RhPdAu7 (Imm2)
functional: MACE-MPA-0 (machine-learned potential)
transverse wave speed c_T in a polycrystalline solid: 1.388 km s⁻¹
θ_D from the mean sound velocity: 180.8 K

Mg2Sn2P3As (C2), germanium atom occupying a phosphorus lattice site (Ge_P) (site 1 of 2), site fraction 1/12
functional: HISS
remark: doubtful
calculated widest gap in the density of states around E_F: 0.819 eV

Au (Fm-3m), calcium on a lattice site (Ca_Au), 6.25% Ca substitution
functional: DFT-r2SCAN
DOS within ~0.4 eV of E_F: 0.291 states/eV per atom

LaPtPdAl2 (P4/nmm), (100) facet, 6.5 Å thin film
functional: optB88-vdW
DOS within ~0.2 eV of E_F: 0.656 states/eV per atom

NiSnSb (R-3m), Bi substituting for Sb, 1 in 8
functional: HISS
DOS within ~0.4 eV of E_F: 0.358 states/eV per atom

Nb3MoAl2C2 (P3m1), (11-20) facet, 6.1 Å thin film
functional: DFT-HSE06
remark: doubtful: it includes the strain energy of another functional's geometry
E_surf: 2.78 J/m²

CuNi3O4 (Fmmm)
functional: DFT-r2SCAN
enthalpy of formation: -0.98 eV atom⁻¹

FePd2O6 (P-31m)
functional: DFT-r2SCAN
magnetic moment per atom: 0.44 μB per atom

SrAu2SnS4 (I222)
functional: PBEsol+D3(BJ)
directionally averaged hole effective mass (harmonic mean): 0.626 m_0

PtAu2 (I4/mmm), neutral platinum self-interstitial (Pt_i), 27-atom cell, Au-rich growth conditions
functional: mBEEF
remark: doubtful: it includes the strain energy of another functional's geometry
E_f: 4.08 eV

Mg3BN3 (P63/m), (0001) facet, 8.9 Å thin film
functional: DFT-HSE06
calculated E_g: 3.07 eV

Ta4NbMo3 (Pmmm), neutral missing niobium atom (V_Nb), 32-atom supercell
functional: DFT-PBEsol
DOS within ~0.4 eV of E_F: 0.926 states/eV per atom